Calculations on Au3Cd2AsO6 (space group C2/m, No. 12) with MACE-MPA-0 (machine-learned potential) (remark: without LO-TO splitting) yield a highest zone-center phonon frequency of 564 cm⁻¹.
Calculations on C10H10Cl4N2Pt (space group C2/m, No. 12) (under 3 GPa pressure) with r2SCAN+D3(BJ) (remark: without LO-TO splitting) yield a highest zone-center phonon frequency of 3266 cm⁻¹.
With PET-OMat-S (machine-learned potential), we obtain for Cd2SnSeTe2 (space group Immm, No. 71) (remark: without LO-TO splitting) a highest zone-center phonon frequency of 118 cm⁻¹.
With MACE-MPA-0 (machine-learned potential), we obtain for ordered Ta0.5Nb0.5Mo (space group Pmmm, No. 47) (biaxial ε_∥ = -2%, (010) plane) (remark: without LO-TO splitting) a highest zone-center phonon frequency of 244 cm⁻¹.
With PET-MAD-S 1.6 (machine-learned potential), we obtain for hafnium nitride (Hf4N3) (space group R-3m, No. 166) (remark: without LO-TO splitting) a highest zone-center phonon frequency of 517 cm⁻¹.
Calculations on the Ta-Mo-W-Co compound TaMoW2Co8 (space group P3m1, No. 156) with PET-OMat-S (machine-learned potential) (remark: without LO-TO splitting) yield a highest zone-center phonon frequency of 387 cm⁻¹.
Calculations on Ba2TiGeO6 (space group P4/mmm) with SevenNet-0 (machine-learned potential) (remark: without LO-TO splitting) yield a highest zone-center phonon frequency of 640 cm⁻¹.
Calculations on BaAg2GaSe4 (space group I-42m) with HSE06 (remark: without LO-TO splitting) yield a highest zone-center phonon frequency of 241 cm⁻¹.
Calculations on the Co-Ta-Mo compound CoTaMo4 (space group Cmmm, No. 65) with PET-OMat-S (machine-learned potential) (remark: without LO-TO splitting) yield a highest zone-center phonon frequency of 239 cm⁻¹.
With SevenNet-0 (machine-learned potential), we obtain for the Co-Ag-Ru compound CoAgRu5 (space group R3m, No. 160) (remark: without LO-TO splitting) a highest zone-center phonon frequency of 248 cm⁻¹.
Calculations on RuAsS (space group P21, No. 4) with PET-OMat-S (machine-learned potential) (remark: without LO-TO splitting) yield a highest zone-center phonon frequency of 427 cm⁻¹.
With MACE-MPA-0 (machine-learned potential), we obtain for indium tin phosphide (In2SnP) (space group P63/mmc, No. 194) (remark: without LO-TO splitting) a highest zone-center phonon frequency of 179 cm⁻¹.
Calculations on Al3N2As (space group I-4m2, No. 119) (biaxial ε_∥ = +1.5%, (001) plane) with PET-OMAD-S (machine-learned potential) (remark: without LO-TO splitting) yield a highest zone-center phonon frequency of 598 cm⁻¹.
Calculations on Sc4CoAg2Ga (space group R-3m) with PET-OMat-S (machine-learned potential) (remark: without LO-TO splitting) yield a highest zone-center phonon frequency of 228 cm⁻¹.
With PET-OMAD-S+D3(BJ) (machine-learned potential), we obtain for TaNb2VN4 (space group Pmm2) (+2% biaxial strain in the (001) plane) (remark: without LO-TO splitting) a highest zone-center phonon frequency of 628 cm⁻¹.
Calculations on gold silver phosphide (Au5AgP) (space group P4/mmm, No. 123) with PET-OMat-S (machine-learned potential) (remark: without LO-TO splitting) yield a highest zone-center phonon frequency of 177 cm⁻¹.